Within DFT-LDA, a two-dimensional (2D) nanosheet of triclinic lead(II) oxalate (P-1) (1 ML) is found to have a calculated energy gap of 2.95 eV.
An arsenic-on-antimony substitution (As_Sb) in orthorhombic CoCuInSb (Pmn2_1) (As doping level: 25%) was studied in DFT-LDA, where its D(E) averaged from about 0.4 eV below to about 0.4 eV above E_F equals 0.636 states/eV per atom.
rhombohedral YAl3O6 (R3) was studied in DFT-LDA, where its cell length a equals 4.979 angstrom and its unit-cell parameter c equals 13.03 angstrom.
A two-dimensional (2D) nanosheet of γ-indium(II) selenide (1 ML) was studied in r2SCAN+D3(BJ), where its mean nearest-neighbor separation equals 2.645 angstrom, its z_max − z_min of the atomic positions equals 5.334 angstrom and its cell length a equals 4.016 angstrom.